Simulation summary

Q: What does r2SCAN+U give for triclinic Ca₄Mg₃FeSi₈O₂₄ (P1, #1)?
A: The volume is 11.1 Å³ per atom.

Task: estimate the r2SCAN result for orthorhombic CaGa (Cmcm, #63) (spin polarisation off).
Answer: computed band gap 0.00 eV

Q: What does r2SCAN+U give for orthorhombic Cu₂FeF₆ (Cmcm, #63)?
A: The computed least direct gap is 0.35 eV.

Task: estimate the r2SCAN result for orthorhombic BaCu₅As₃ (Cmcm, #63).
Answer: bulk modulus 91 GPa

Task: estimate the r2SCAN result for tetragonal Fe₂Ru₃RhSn₂ (I4̄2d, #122).
Answer: net moment 1.14 μB per atom

Task: estimate the HSE06 result for Ag4RuO5 (P4/mbm).
Answer: net moment 0.03 μB per atom

Task: estimate the r2SCAN+U+rVV10 result for monoclinic PtTiSF₆ (P2₁, #4).
Answer: net moment 0.00 μB per atom

Task: estimate the r2SCAN+D4 result for trigonal Bi₄As₂Se₃ (0001) (P3̄m1, #164).
Answer: surface energy 0.13 J/m²